Calculated properties

the RuAl(110)/w-AlN(0001)/RuAl(110) heterostructure under short-circuit boundary conditions (8 cation planes thick, CsCl-type RuAl strained to fit the film, abrupt single-domain model, polarized from bottom to top, with one N vacancy in the outermost layer at the bottom interface, one per 83 Å², neutral cell, planes counted from the interface that the polarization points away from) was studied in r2SCAN+rVV10 (remark: not checked against measurements; the electrode is strained by up to 6.2%; an electrode reconstructed), where its polar cation–anion offset (out of plane, cation plane no. 7) equals 0.59 angstrom and its polar cation–anion offset (out of plane, cation plane no. 8) equals 0.63 angstrom.
a short-circuited capacitor of tetragonal P4mm PbZr$_{0.5}$Ti$_{0.5}$O$_3$(001) with Ni-terminated NiAl(001) electrodes (17 cation planes thick, ending in PbO, ordered alloy, CsCl-type NiAl strained to fit the film, abrupt single-domain model, planes counted from the interface that the polarization points away from) was studied in r2SCAN+rVV10 (remark: not checked against measurements), where its polar cation–anion offset (out of plane, cation plane no. 7) equals 0.45 angstrom, its polar cation–anion offset (out of plane, cation plane no. 8) equals 0.34 angstrom, its polar cation–anion offset (out of plane, cation plane no. 9) equals 0.45 angstrom, its polar cation–anion offset (out of plane, cation plane no. 10) equals 0.34 angstrom, its polar cation–anion offset (out of plane, cation plane no. 11) equals 0.45 angstrom and its polar cation–anion offset (out of plane, cation plane no. 12) equals 0.34 angstrom.
Within r2SCAN+rVV10, a shorted MFM stack of RuAl(110)/o-Hf$_{0.5}$Zr$_{0.5}$O$_2$(001) (Pca21)/RuAl(110) (8 cation planes thick, ordered alloy, CsCl-type RuAl strained to fit the film, abrupt single-domain model, polarization counted from cubic fluorite, with 1/2 O added and 1/2 H added for each outermost cation at its top interface, polarized away from the top interface, planes counted from the interface that the polarization points away from) (remark: not checked against measurements) is found to have a polar cation–anion offset (out of plane, cation plane no. 7) of 0.31 angstrom.
a metal-ferroelectric-metal stack of (001)-oriented P4mm BaTiO$_3$ and Pt(001) electrodes at zero bias (17 cation planes thick, ending in BaO, fcc Pt strained to fit the film, abrupt single-domain model, with Sr in place of all the outermost cations at its top interface, polarized away from the top interface, planes counted from the interface that the polarization points away from) was studied in r2SCAN+rVV10 (remark: not checked against measurements), where its polar cation–anion offset (out of plane, cation plane no. 7) equals 0.14 angstrom, its polar cation–anion offset (out of plane, cation plane no. 8) equals 0.15 angstrom, its polar cation–anion offset (out of plane, cation plane no. 9) equals 0.14 angstrom, its polar cation–anion offset (out of plane, cation plane no. 10) equals 0.15 angstrom, its polar cation–anion offset (out of plane, cation plane no. 11) equals 0.14 angstrom and its polar cation–anion offset (out of plane, cation plane no. 12) equals 0.15 angstrom.
Within r2SCAN+rVV10, a shorted capacitor of wurtzite AlN (0001) between RhAl(110) electrodes (8 cation planes thick, CsCl-type RhAl strained to fit the film, abrupt single-domain model, polarized from bottom to top, with one N moved from the film's outermost layer into the electrode at the bottom interface, one per 83 Å², neutral cell, planes counted from the interface that the polarization points away from) (remark: not checked against measurements; the electrode is strained by up to 6.4%; an electrode reconstructed) is found to have a polar cation–anion offset (out of plane, cation plane no. 7) of 0.59 angstrom and a polar cation–anion offset (out of plane, cation plane no. 8) of 0.62 angstrom.
a shorted capacitor of wurtzite Ga0.67Sc0.33N (0001) between Cu(111) electrodes (8 cation planes thick, ordered alloy with zigzag chains of the rarer cation, fcc Cu strained to fit the film, abrupt single-domain model, planes counted from the interface that the polarization points away from) was studied in r2SCAN+rVV10 (remark: not checked against measurements), where its polar cation–anion offset (out of plane, cation plane no. 7) equals 0.57 angstrom and its polar cation–anion offset (out of plane, cation plane no. 8) equals 0.64 angstrom.
the TiN/Al$_{0.67}$Sc$_{0.33}$N/TiN stack in short circuit ((0001)-oriented wurtzite film, Ti-terminated (111) electrodes) (8 cation planes thick, ordered alloy with zigzag chains of the rarer cation, rock-salt TiN strained to fit the film, single domain, with Y in place of all the outermost cations at its top interface, polarized toward the top interface, planes counted from the interface that the polarization points away from) was studied in r2SCAN+rVV10 (remark: not checked against measurements; the electrode is strained by up to 5.6%; an interface reacted), where its polar cation–anion offset (out of plane, cation plane no. 7) equals 0.51 angstrom and its polar cation–anion offset (out of plane, cation plane no. 8) equals -0.72 angstrom.
(0001)-oriented wurtzite AlN between shorted (111)-oriented aluminum electrodes (8 cation planes thick, fcc Al strained to fit the film, abrupt single-domain model, polarized from bottom to top, with one N vacancy in the layer of cation plane 7 from the bottom, one per 58 Å², neutral cell, planes counted from the interface that the polarization points away from) was studied in r2SCAN+rVV10 (remark: not checked against measurements; an electrode reconstructed), where its polar cation–anion offset (out of plane, cation plane no. 7) equals 0.63 angstrom and its polar cation–anion offset (out of plane, cation plane no. 8) equals 0.68 angstrom.
Within r2SCAN+rVV10, (0001)-oriented wurtzite Al$_{0.67}$Sc$_{0.33}$N between shorted (110)-oriented molybdenum electrodes (8 cation planes thick, ordered alloy with zigzag chains of the rarer cation, bcc Mo strained to fit the film, single domain, with Ti in place of the metal of the electrode's first plane at its top interface, polarized toward the top interface, planes counted from the interface that the polarization points away from) (remark: not checked against measurements; an interface reacted) is found to have a polar cation–anion offset (out of plane, cation plane no. 7) of 0.50 angstrom and a polar cation–anion offset (out of plane, cation plane no. 8) of -0.10 angstrom.